Simulation summary

| compound | symmetry | system | functional | remark | result |
|---|---|---|---|---|---|
| Ti4CN3 | P4/mmm | neutral antisite N on the C sublattice (N_C), periodic cell with 32 atoms | DFT (PBEsol) | - | average outward breathing displacement of the defect's nearest neighbours 0.011 Å; max. displacement of host atoms 0.024 Å |
| WMo3Se8 | P-6m2 | neutral antisite W on the Mo sublattice (W_Mo) (site 1 of 2), periodic cell with 36 atoms | PBE+D3(BJ) | - | average outward breathing displacement of the defect's nearest neighbours 0.003 Å; max. displacement of host atoms 0.005 Å |
| magnesium difluoride | Imma | neutral missing F atom (v_F) (2-fold site), periodic cell with 24 atoms | DFT (PBE) | - | average outward breathing displacement of the defect's nearest neighbours -0.103 Å; max. displacement of host atoms 0.103 Å |
| Sn3SiO8 | Cmmm | neutral missing O atom (v_O) (next to 1 Si), periodic cell with 24 atoms | DFT (PBE) | doubtful: the result may have an error that comes from the set-up or the analysis | average outward breathing displacement of the defect's nearest neighbours 0.242 Å |
| Ba2ZrSnO6 | P4/mmm | neutral missing O atom (v_O) (next to 2 Sn), periodic cell with 30 atoms | DFT (PBEsol) | - | average outward breathing displacement of the defect's nearest neighbours -0.090 Å; max. displacement of host atoms 0.209 Å |
| In3GaAl2P6 | P-4m2 | neutral In-on-Al antisite, 24-atom cell | DFT (PBE) | - | average outward breathing displacement of the defect's nearest neighbours 0.144 Å; max. displacement of host atoms 0.147 Å |
| Mg6Zn2BN | P4/mmm | neutral B-on-Zn antisite, 40-atom cell | DFT (PBE) | - | average outward breathing displacement of the defect's nearest neighbours -0.147 Å; max. displacement of host atoms 0.645 Å |
| Ge3Si5 | P3m1 | neutral missing Ge atom (v_Ge) (site 3 of 3), periodic cell with 32 atoms | DFT (PBEsol) | - | average outward breathing displacement of the defect's nearest neighbours -0.136 Å; max. displacement of host atoms 0.424 Å |
| ilmenite lithium metaniobate | - | neutral missing Nb atom (v_Nb), periodic cell with 40 atoms | DFT (PBEsol) | - | average outward breathing displacement of the defect's nearest neighbours 0.335 Å; max. displacement of host atoms 0.544 Å |
| Th3Au4 | R-3 | neutral missing Au atom (v_Au) (site 3 of 3), periodic cell with 28 atoms | DFT (r2SCAN) | - | average outward breathing displacement of the defect's nearest neighbours -0.035 Å; max. displacement of host atoms 0.391 Å |
| W3Ge2Si4 | Fmm2 | neutral Ge vacancy, 27-atom cell | DFT (PBE) | - | average outward breathing displacement of the defect's nearest neighbours -0.037 Å; max. displacement of host atoms 0.202 Å |
| TiMo3N4 | P-6m2 | neutral Mo vacancy (site 1 of 2), under +1.5% of biaxial strain in the (0001) plane, 32-atom cell | DFT (PBE) | - | average outward breathing displacement of the defect's nearest neighbours 0.049 Å; max. displacement of host atoms 0.176 Å |
| Mo2SSe3 | P3m1 | neutral antisite S on the Mo sublattice (S_Mo) (next to 3 S and 3 Se), (0001)-oriented, in-plane biaxial strain of -1%, supercell size 24 atoms | PBE+D3(BJ) | - | average outward breathing displacement of the defect's nearest neighbours 0.083 Å; max. displacement of host atoms 0.126 Å |
| A15 Mo3Si | Pm-3n | neutral Mo vacancy, 32-atom cell | DFT (PBEsol) | - | average outward breathing displacement of the defect's nearest neighbours -0.040 Å; max. displacement of host atoms 0.142 Å |
| smithsonite (ZnCO3) | R-3c | neutral C vacancy, 40-atom cell | DFT (r2SCAN) | - | average outward breathing displacement of the defect's nearest neighbours -0.004 Å; max. displacement of host atoms 0.047 Å |
| Sn2Ge5Si5 | Pm | neutral missing Ge atom (v_Ge) (site 3 of 5), periodic cell with 24 atoms | DFT (PBEsol) | - | average outward breathing displacement of the defect's nearest neighbours -0.273 Å; max. displacement of host atoms 0.315 Å |
| TaW2MoS8 | P3m1 | neutral antisite S on the W sublattice (S_W) (site 2 of 2), periodic cell with 36 atoms | PBE+D3(BJ) | - | average outward breathing displacement of the defect's nearest neighbours 0.054 Å; max. displacement of host atoms 0.103 Å |
| InGaAl2O6 | R3 | neutral antisite Ga on the In sublattice (Ga_In), periodic cell with 40 atoms | DFT (PBE) | - | average outward breathing displacement of the defect's nearest neighbours -0.106 Å; max. displacement of host atoms 0.163 Å |
| rhombohedral AlLaO3 | - | neutral missing La atom (v_La), periodic cell with 40 atoms | DFT (PBEsol) | - | average outward breathing displacement of the defect's nearest neighbours 0.092 Å; max. displacement of host atoms 0.269 Å |
| Al2PAs | R-3m | neutral missing Al atom (v_Al), periodic cell with 52 atoms | DFT (PBE) | - | average outward breathing displacement of the defect's nearest neighbours 0.085 Å; max. displacement of host atoms 0.136 Å |
| β-tin elemental silicon | - | neutral lattice vacancy (v_Si), periodic cell with 32 atoms | DFT (PBEsol) | - | average outward breathing displacement of the defect's nearest neighbours 0.042 Å; max. displacement of host atoms 0.112 Å |
| MgZn3S3Se | R3m | neutral Mg-on-Zn antisite (next to 3 S and 1 Se), 32-atom cell | DFT (PBEsol) | - | average outward breathing displacement of the defect's nearest neighbours 0.077 Å; max. displacement of host atoms 0.094 Å |
| In2SbAs | P-4m2 | neutral Sb vacancy, 32-atom cell | DFT (PBE) | - | average outward breathing displacement of the defect's nearest neighbours -0.208 Å; max. displacement of host atoms 0.654 Å |
| CdZnSn2O6 | R3 | neutral antisite Sn on the Cd sublattice (Sn_Cd), periodic cell with 40 atoms | DFT (PBEsol) | - | average outward breathing displacement of the defect's nearest neighbours 0.002 Å; max. displacement of host atoms 0.077 Å |